DFT results

- C (space group Fd-3m, #227), S_C-O_C pair, charge +1, spin 1/2, about Cs symmetry, nucleus: S with 3 C at 1.68 to 1.72 Å, part of the defect, 2.71 Å from the atom with the most spin: r2SCAN on HSE06 geometries quadrupole coupling eQVzz/h of ³³S 42.3 MHz, net spin on the atom (in its Voronoi cell) 0.020 electrons
- monoclinic HfO2 (space group P21/c), S on O's site next to a vacancy of O, charge -1, spin 1/2, on the O site with 3 Hf at a mean 2.08 Å and the O site with 3 Hf at a mean 2.08 Å, about C1 symmetry, nucleus: S with 4 Hf at 2.37 to 3.03 Å and 1 O at 2.72 Å, part of the defect, 2.37 Å from the atom with the most spin: hybrid DFT (HSE06) (remark: this charge is never the stable one) quadrupole coupling eQVzz/h of ³³S -6.06 MHz, field-gradient asymmetry η 0.88, net spin on the atom (in its Voronoi cell) 0.036 electrons, net s spin on the atom (in its PAW sphere) -0.001 electrons, net p spin on the atom (in its PAW sphere) -0.003 electrons, net d spin on the atom (in its PAW sphere) 0.009 electrons
- 4H-SiC, S_C-O_C pair, 4H polytype, charge +1, spin 1/2, on the hexagonal site of C and the hexagonal site of C, about C1 symmetry, nucleus: S with 4 Si at 2.15 to 2.48 Å, part of the defect, 3.61 Å from the atom with the most spin: PBEsol on HSE06 geometries (remark: probably depends on the cell's size; sensitive to the k-mesh) quadrupole coupling eQVzz/h of ³³S 7.85 MHz, net spin on the atom (in its Voronoi cell) 0.028 electrons